First-principles data

1. Mg4RhNi2Ag (space group R-3m): DFT (r2SCAN) ΔEf -0.2 eV per atom